Calculated properties

At the r²SCAN+U level, Al4MnKRbO9 (Cm) shows an E_form of -2.87 eV/atom.
According to hybrid DFT (HSE06), Li9GeAsS (Imm2) has an E_form of -0.71 eV/atom.